compound  symmetry  method  bulk modulus [GPa]
Mo4ZnSiC2  P-6m2  DFT (PBEsol)  217
trigonal V₅Hf  #164  PET-MAD-S 1.6 (machine-learned potential)  127
orthorhombic AuRb₃Br₂  #71  PET-OMAD-S (machine-learned potential)  13
orthorhombic In₄PtIrSr₂  #38  DFT (PBEsol)  63
monoclinic InAgGeTe₂S₂  #5  DFT (r2SCAN)  29
orthorhombic TiWSiGe  #25  PET-OMAD-S (machine-learned potential)  171
orthorhombic SnGaBa₂  #38  DFT (PBEsol)  27
triclinic KSeO₄  #2  PBE0  18